Calculated properties

ordered Ge0.25Si0.75 (R3m, rhombohedral), biaxial ε∥ = +1.6%, (0001) plane; LDA; volume 21.1 A^3/atom
LaGeN2F (Cmcm, orthorhombic), uniaxial strain ε = -1.6% along [100]; LDA; calculated Eg^dir 1.434 eV
AlLi3Ba2 (Cm, monoclinic), in the Ba2Zn3Al lattice; PBEsol+D3(BJ) (remark: doubtful: the average over energy may be far from the value at the Fermi level itself, and can even change the other way); DOS within ~0.2 eV of EF 0.657 states/eV per atom
ZrIr2Ga (I4/mmm); r²SCAN; volume 15.8 A^3/atom
Ba2SnGe (Amm2), +0.75% biaxial strain in the (001) plane; optB88-vdW; volume 38.2 A^3/atom
AuGeAs2 (C2/m); BLYP; lowest Γ-point phonon frequency excluding acoustic modes (imaginary reported as negative) -28.18 cm-1
AlGaB2N4 (Cm, monoclinic), (100) plane strained biaxially by -2.4%, remaining dimensions unchanged; TPSSh; calculated Eg^dir 4.964 eV
Ba (Im-3m); r²SCAN; electron-phonon resistivity at 300 K 24.8 micro-ohm cm; vs experiment: resistivity 34 μΩ cm (bcc, 300 K)
Fe2Pt (Cmmm); vdW-DF2; volume 14.5 A^3/atom
SnMn3 (P4mm, tetragonal); GGA-PBEsol; lattice parameter a 3.822 angstrom; c-axis length 3.782 angstrom; crystal density 8.523 g/cm3; ⟨dNN⟩ 2.596 angstrom
MgKTeI (P3m1, trigonal); PET-OMAD-S (machine-learned potential); formation energy per atom -1.14 eV atom⁻¹
SnSc3O (Pm-3m, cubic), in the La3SnO lattice; r²SCAN; ⟨dNN⟩ 2.737 angstrom; average nearest-neighbor distance at the 2-coordinate Sc site 2.527 angstrom
Hf2TaWS4Se4 (C2/m); r²SCAN+rVV10; formation energy per atom -1.18 eV atom⁻¹
CuIn4AlTe8 (P-42m); PET-OMat-S (machine-learned potential); volume 35.3 A^3/atom
Ru2Al2Ge (P-3m1), on the lattice of Co2Al2Ge; r²SCAN; ⟨dNN⟩ 2.376 angstrom; average nearest-neighbor distance at the 11-coordinate Ru site 2.523 angstrom
Mo2W5Ta (I4/mmm, tetragonal); PBEsol+DMFT; maximum PM-phase persistent d-shell moment 0.000 μB; max. d-shell μ_inst 1.718 μB; quasiparticle mass renormalization 1.022